## Nd2B3C2 (Cmmm)
r²SCAN results
cell volume per atom: 13 Å3/atom

## ZrFePo (F-43m)
r²SCAN results
volumetric mass density: 9.92 g cm⁻³
E_hull (compound itself excluded from the hull): 405 meV/atom
cohesive energy: 4.26 eV per atom

## trigonal CrTiNbO6 (P312, #149)
r²SCAN results
maximum local magnetic moment: 2.32 μB
μ_0M_s: 0.00 T
energy change from FM to the most stable non-FM ordering: -3 meV per magnetic atom

## CaSnN2 (I41/amd)
r2SCAN+rVV10 results
bulk modulus B_0: 142 GPa

## Ag2ZnSnTe4 (I-4), temperature: 600, bands: hse06, carriers: holes, doping: 19
strained cells' levels (r2SCAN, without spin-orbit coupling) results
valence-band deformation potential: 2.9 eV

## ZnInPS (R3m), (11-23) surface
r²SCAN results
remark: may be polar
surface energy: 0.8 J m⁻²

## Cs6AuCd (Amm2), (102) surface
r2SCAN+rVV10 results
surface energy: 0.1 J m⁻²

## monoclinic W2Si3O12 (C2/c, #15)
r²SCAN results
volumetric mass density: 5.09 g cm⁻³
E_hull (compound itself excluded from the hull): 43 meV/atom
cohesive energy: 6.41 eV per atom

## orthorhombic Cu3As (Pmmn, #59)
r²SCAN results
bulk modulus B_0: 131 GPa

## monoclinic Na2ZrO3 (C2/m, #12), NM calculation
r2SCAN+U results
volumetric mass density: 4.13 g cm⁻³
experiment: Na2ZrO3 (hexagonal): density 4 g/cm³

## monoclinic Sc3TeS (P2_1/m, #11)
the Boltzmann equation for a metal (r2SCAN, scaled by Ziman's formula, with PBEsol's spin-orbit correction) results
electrical resistivity due to phonon scattering at 77 K in the Ziman approximation, using r2SCAN with any correction for spin-orbit interaction: 11.81 micro-ohm cm

## trigonal MgGe3O6 (P312, #149), temperature: 300, mass of: Mg, mass: 112.0
Boltzmann equation in r2SCAN, with Mg's mass set to 112 results
coherence fraction κ_C/(κ_P + κ_C) at 300 K from r2SCAN BTE calculations with one element's mass modified: 0.64 %
four-phonon contribution to the total scattering rate of heat-carrying phonons at 300 K with one element's mass modified (BTE, r2SCAN): 2.7 %
Λ_50 at 300 K (phonon BTE, r2SCAN, mass of one element changed): 227.5 nm
κ_L along a at 300 K (BTE, r2SCAN, one element's mass modified): 27.62 W m-1 K-1
phonon thermal conductivity along the b axis at T = 300 K from r²SCAN Boltzmann transport calculations with the mass of one atomic species modified: 27.62 W m-1 K-1
c-axis lattice thermal conductivity at 300 K from the Boltzmann transport equation in r2SCAN with the atomic mass of one element altered: 17.70 W m-1 K-1

## rhombohedral BaB2O4 (R3c, #161)
HSE06 results
ΔH_f: -2.8 eV per atom

## rhombohedral YV(BO3)2 (R-3, #148), temperature: 300
r²SCAN results
remark: without scattering by spins
r2SCAN Boltzmann-transport lattice thermal conductivity κ_l along the best-conducting direction at 300 K: 9.39 W m-1 K-1
average lattice thermal conductivity κ_L at 300 K without isotope scattering (Boltzmann transport equation, r2SCAN): 9.08 W m-1 K-1
κ_L along a at 300 K (BTE, r2SCAN): 9.39 W m-1 K-1
lattice contribution to the thermal conductivity along b at 300 K (Boltzmann transport, r2SCAN meta-GGA): 9.39 W m-1 K-1
κ_L along c at 300 K (r2SCAN-BTE): 8.18 W m-1 K-1

## tetragonal BaLa2MnSe5 (I4/mcm, #140)
r²SCAN results
bulk modulus B_0: 51 GPa

## tetragonal Mg16Cr3S19 (I4/mmm, #139)
r²SCAN results
ΔH_f: -1.6 eV per atom